r2SCAN+rVV10 predicts that the etch step (*Ge)2(*SiH)GeH + HF(g) + HF(g) → (*Ge)2(*SiH)GeF + HF(g) + H2(g) (HF replacing H, with a second HF as the proton's relay) on Si₀.₅Ge₀.₅(100)-(2×1) with its dimer atoms each bearing one H (simulation cell with a 1.22 nm² cross-section parallel to the surface) (remark: this method missed its lab check on barriers; one random arrangement of the alloy) has an activation barrier relative to the adsorbed state of 1.06 eV, a ΔETS (relative to the separated reactants) of 0.45 eV and a reverse barrier from an intermediate of 1.43 eV.
RPBE//r2SCAN+rVV10 predicts that the reaction N-H* + SiMe3Cl → N-SiMe3* + HCl (first ligand exchange) on NH₂/NH-terminated β-Si₃N₄(0001) (6.0 NH₂ nm⁻², 6.0 NH nm⁻²) (cell cross-section 1.50 nm² parallel to the surface) (remark: r2SCAN+rVV10 missed its lab check on barriers) has an activation barrier relative to the adsorbed state of 1.66 eV, an energy of the transition state above the separated reactants of 1.83 eV, a reverse barrier from an intermediate of 0.38 eV and an overall reaction barrier, maximum energy rise from any state to a subsequent state, including product desorption of 1.83 eV.
rev-vdW-DF2//r2SCAN+rVV10 gives the reaction MoF6 → MoF4* + F* + F* (in which further bonds part too) on clean (110) surface of tungsten (cell footprint 1.13 nm²) (remark: r2SCAN+rVV10 missed its lab check on barriers; a higher saddle may lie on the way; a structure isn't fully relaxed; its electronic state is in doubt; other bonds change too; the saddle may be that of another motion) an activation energy from the adsorbed state of -0.02 eV and a saddle-point energy relative to the isolated reactants of -2.61 eV.
HSE06-D3(BJ)//r2SCAN+rVV10 gives the reaction SiH3CH3(g) → SiH3* + CH3* (dissociative adsorption) at two neighbouring atoms of a step's edge (bare Si and bare Si) on otherwise H-terminated Si(001)-(2×1) with nonrebonded SB steps (cell cross-section 4.73 nm² parallel to the surface) (remark: r2SCAN+rVV10 missed its lab check on barriers; a spin crossing wasn't calculated) an activation barrier relative to the adsorbed state of 1.04 eV, an energy of the transition state above the separated reactants of 0.63 eV, a reverse barrier of 3.07 eV and an overall barrier height, largest energy difference between any state and a later, higher one of 1.04 eV.
RPBE//r2SCAN+rVV10 gives the reaction Al (adatom) + Ga (top layer) → Al (top layer) + Ga (adatom) (an adatom's exchange into the top layer) on clean GaSb(110) (1.58 nm² cell) (remark: not checked against measurements; its electronic state is in doubt) a reaction barrier of 0.57 eV and a reverse barrier from an intermediate of 1.01 eV.
RPBE//r2SCAN+rVV10 predicts that the etch step (*O)3Si(CH3) + HF(g) + H2O(g) → (*O)3SiF + CH4(g) + H2O(g) (HF replacing CH3, with H2O as the proton's relay) on amorphous SiO2 with 4.1 Si-CH3 per nm² (reactant-state bonds at one Si centre: r(Si–O) = 1.62/1.64/1.67 Å, r(Si–C) = 1.85 Å, cell area = 1.45 nm²) (remark: r2SCAN+rVV10 missed its lab check on barriers; a lower path may exist; may include the release of crowding strain; one patch of a glass that a learned potential made; one site of one small amorphous model) has an activation barrier relative to the adsorbed state of 2.46 eV, a ΔETS (relative to the separated reactants) of 2.04 eV and an Ea,rev (from the adsorbed products) of 3.64 eV.
rev-vdW-DF2//r2SCAN+rVV10 gives the reaction [C2H3O2]* + MoCl5 → Cl* + [C2H3O2]MoCl4* at a full inhibitor layer of acetic acid (bound by AcOH + OH* → C2H3O2* + H2O; 5.7 per nm²) on w-CoO(0001) with a bridging OH density of 5.7 × 10¹⁴ cm⁻² (Co native oxide model) (cell footprint 1.40 nm²) (remark: not checked against measurements; from a constrained structure, not a true saddle; its electronic state is in doubt; the adsorbed precursor is ionized, so this holds only at about one per cell; this method nearly closes the oxide's gap) an activation energy from the adsorbed state of 1.09 eV.
RPBE//r2SCAN+rVV10 gives the reaction Mg(C5H5)2(g) + NH2* → NH(MgC5H5)* + C5H6(g) (exchange with a surface group; the two bonds swap partners) at a surface Ga atom on otherwise hydrogen-covered In₀.₂₅Ga₀.₇₅N(0001) surface (fractional H surface coverage 0.75, Ga-H at a neighbouring site, slab supercell with 1.11 nm² surface area per side) (remark: not checked against measurements; a barrierless path may exist; a higher saddle may lie on the way; one random arrangement of the alloy; the saddle covers only a later part of the step) an Ea from an intermediate of 1.23 eV, an energy of the transition state above the separated reactants of 1.02 eV, a reverse barrier from an intermediate of 0.88 eV and an overall reaction barrier, maximum energy rise from any state to a subsequent state, including product desorption of 1.23 eV.
rev-vdW-DF2//r2SCAN+rVV10 gives the reaction Cl* + H* → HCl(g) (recombinative desorption) at neighbouring atoms of two dimers in one row (Ge-Cl and Ge-H) on otherwise clean Ge(001)-2×1 in which one Sb atom replaces the first atom's dimer partner (cell cross-section 2.56 nm² parallel to the surface) (remark: r2SCAN+rVV10 missed its lab check on barriers; no saddle was found) a reaction barrier of 1.68 eV.
PBE0-D3(BJ) on r2SCAN+rVV10 geometries gives the reaction Hf-N + NH3 → Hf-NH2 + H-N of one molecule with one Hf-N bond in Hf₂Si₂O₅N₂ with an amorphous structure (at one 2.01 Å bond picked for a low transition state and for a low product, with the attacked Hf bonded to 4 O and 2 N, and the leaving N to 2 Si and 1 Hf at angles of 121° and 138° to the bond) (remark: barely checked against measurements; a learned potential made the glass; other bonds change too; probably about 0.2 eV too low, to judge by coupled cluster on molecules; the search is unsure in glasses with a metal; includes the molecule's move from another atom, where it may react more easily; the attacked bond doesn't fully break; a higher saddle may lie on the way) an activation energy relative to the molecule's lowest-energy state next to the bond of 1.17 eV.
RPBE//r2SCAN+rVV10 gives the reaction AsH3(g) + H* → AsH2* + H2(g) (exchange with a surface group; the two bonds swap partners) at a surface Ge atom on Ge(110)-H surface (cell cross-section 1.36 nm² parallel to the surface) (remark: not checked against measurements) an activation barrier relative to the adsorbed state of 1.87 eV, an energy of the transition state above the separated reactants of 1.95 eV, an activation energy of the reverse reaction starting from the adsorbed products of 2.11 eV and an overall reaction barrier, maximum energy rise from any state to a subsequent state, including product desorption of 1.95 eV.
r2SCAN+rVV10 gives the ligand transfer F* + TiCl4 → Cl* + TiFCl3, which hands Cl to a top Hf atom (originally bonded to 6 F) on HfF₄ (100) (simulation cell with a 1.52 nm² cross-section parallel to the surface) (remark: this method missed its lab check on barriers; a higher saddle may lie on the way; a lower path may exist; the saddle may be that of another motion) an activation barrier relative to the adsorbed state of 0.44 eV, a ΔETS (relative to the separated reactants) of -0.60 eV, an Ea,rev (from the adsorbed products) of 0.08 eV and an overall activation energy with desorption included, taken as the largest climb from any state to a later one of 1.07 eV.
PBE0-D3(BJ) on r2SCAN+rVV10 geometries gives the reaction Si-O + NH3 → Si-NH2 + H-O of one molecule with one Si-O bond in Si₂₈B₆P₄O₇₅ glass (a borophosphosilicate with Si, B and P in the atomic proportions 14:3:2) (site-averaged over 3 representative bonds) (remark: barely checked against measurements; the glass is a bond-switching model; probably about 0.2 eV too low, to judge by coupled cluster on molecules; at some sites a higher saddle may lie on the way; at some sites it includes the molecule's move from another atom, where it may react more easily) an activation energy relative to the molecule's lowest-energy state next to the bond of 2.36 eV.
r2SCAN+rVV10 predicts that the reaction Hf(NEtMe)4 → HfC12H32N4(H)* (in which the surface's O-H bond parts, with what it took from the surface in brackets; Hf(NEtMe)4 = tetrakis(ethylmethylamido)hafnium) at a full inhibitor layer of trimethoxy(propyl)silane (bound by Si(nPr)(OMe)3 + H* → SiC5H13O2* + CH4O; 2.5 per nm²), less one molecule per cell, on amorphous HfO₂ with 6.7×10¹⁴ OH/cm² (cell footprint 1.19 nm²) (remark: not checked against measurements; crowded by its periodic images; one patch of a glass that a learned potential made) has an activation energy from the adsorbed state of 0.35 eV.
HSE06-D3(BJ)//r2SCAN+rVV10 predicts that the reaction Ta(NMe2)5 → Ta(NMe2)4* + NMe2* (dissociative adsorption) on bare amorphous InGaZnO4 (cell cross-section 1.16 nm² parallel to the surface) (remark: r2SCAN+rVV10 missed its lab check on barriers; one patch of a glass that a learned potential made; other bonds change too) has an activation barrier relative to the adsorbed state of 0.69 eV, an energy of the transition state above the separated reactants of -2.25 eV, a reverse barrier of 1.60 eV and an overall barrier height, largest energy difference between any state and a later, higher one of 0.69 eV.
RPBE//r2SCAN+rVV10 gives the reaction O-H* + Si2Cl6 → O-Si(SiCl3)Cl2* + HCl (first ligand exchange; SiCl3 = trichlorosilyl) on OH-terminated α-Al₂O₃(0001) with a bridging-OH coverage of 15.3 per nm² (cell cross-section 1.37 nm² parallel to the surface) (remark: r2SCAN+rVV10 missed its lab check on barriers; a more strongly bound state lies off this path) an activation barrier relative to the adsorbed state of 0.92 eV and an overall reaction barrier, maximum energy rise from any state to a subsequent state, including product desorption of 1.49 eV.
RPBE//r2SCAN+rVV10 gives the etch step (*NH)2(*O)SiF + HF(g) + H2O(g) → (*NH)(*O)SiF2 + *NH2 + H2O(g) (HF breaking the Si-N back bond, with H2O as the proton's relay) on a-Si₂N₂O slab carrying 1.7 NH₂, 3.4 OH and 3.4 NH per nm² of surface (on the Si atom starting with Si–F (1.59 Å), Si–O (1.64 Å) and Si–N (1.69, 1.71 Å) bonds, rupture of the 1.71 Å bond, 1.18 nm² per cell) (remark: r2SCAN+rVV10 missed its lab check on barriers; its edge-sharing tetrahedra may be unusually reactive; one patch of a glass that a learned potential made; one site of one small amorphous model; the surface is metastable, as it has a lower form) an activation barrier relative to the adsorbed reactants of 1.20 eV, a ΔETS vs. isolated reactants of 0.74 eV and a reverse barrier height measured from the adsorbed product state of 1.64 eV.
r2SCAN+rVV10 gives the reaction B2H6 → H* + B2H5* (dissociative adsorption) on clean copper (111) surface (cell cross-section 0.88 nm² parallel to the surface) (remark: this method missed its lab check on barriers) an activation barrier relative to the adsorbed state of 0.35 eV, an energy of the transition state above the separated reactants of 0.08 eV, a reverse barrier of 0.66 eV and an overall barrier height, largest energy difference between any state and a later, higher one of 0.35 eV.
r2SCAN+rVV10 predicts that the reaction [C2H5O]* + Mo(PhEt)2 → [C2H5O]Mo(PhEt)* + PhEt (Mo(PhEt)2 = bis(ethylbenzene)molybdenum) at a full inhibitor layer of ethanol (bound by EtOH → C2H5O* + ½ H2; 6.7 per nm²) on bare (100) face of TiN (cell footprint 1.78 nm²) (remark: not checked against measurements; from a constrained structure, not a true saddle; its electronic state is in doubt) has an activation energy from the adsorbed state of 3.38 eV.
rev-vdW-DF2//r2SCAN+rVV10 gives the reaction SiMe3(NMe2) → SiMe3* + NMe2* (SiMe3(NMe2) = (dimethylamino)trimethylsilane) on clean (10-10) surface of ruthenium (cell footprint 0.92 nm²) (remark: r2SCAN+rVV10 missed its lab check on barriers; its electronic state is in doubt; r2SCAN+rVV10's magnetism here may be an artefact) an activation energy from the adsorbed state of 1.05 eV and a saddle-point energy relative to the isolated reactants of -0.53 eV.
r2SCAN+rVV10 predicts that the reaction SiH3(NiPr2) → SiH3* + NiPr2* (SiH3(NiPr2) = (diisopropylamino)silane) on clean (110) surface of molybdenum (cell footprint 1.12 nm²) (remark: this method missed its lab check on barriers) has an activation energy from the adsorbed state of 0.55 eV and a saddle-point energy relative to the isolated reactants of -2.73 eV.
optB88-vdW//r2SCAN+rVV10 gives the reaction MoO2Cl2 → MoOCl2* + O* on bare Co(0001) (0.84 nm² cell) (remark: r2SCAN+rVV10 missed its lab check on barriers) an activation energy from the adsorbed state of 0.72 eV and a saddle-point energy relative to the isolated reactants of -1.50 eV.
ωB97M-V//r2SCAN+rVV10 predicts that the reaction O-H* + MoOCl4 → O-MoCl4(OH)* on amorphous WO3 with 4.1 OH per nm² (a model of tungsten's native oxide) (1.46 nm² cell) (remark: r2SCAN+rVV10 missed its lab check on barriers; one patch of a glass that a learned potential made; other bonds change too; the saddle may be that of another motion) has an activation energy from the adsorbed state of 1.27 eV and a saddle-point energy relative to the isolated reactants of 0.24 eV.